Computed values

## 5H-CaAlSi (space group P-6m2), substitutional cadmium on the calcium site (site 3 of 3), on 1 of 15 sublattice sites
BLYP results
density of states within about 0.4 eV of the Fermi energy: 0.347 states/eV per atom

## Cu<sub>3</sub>Al<sub>4</sub> (space group R-3m)
optPBE-vdW results
density of states within about 0.4 eV of the Fermi energy: 0.317 states/eV per atom

## alpha-molybdenum diboride (space group P6/mmm), substitutional bromine on the boron site, on 1 of 16 sublattice sites
DFT-LDA results
density of states within about 0.4 eV of the Fermi energy: 0.405 states/eV per atom

## La<sub>3</sub>Ti<sub>4</sub>O<sub>12</sub> (space group Amm2), neutral lanthanum monovacancy (site 1 of 3), 38-atom simulation cell
SOGGA results
density of states within about 0.4 eV of the Fermi energy: 0.397 states/eV per atom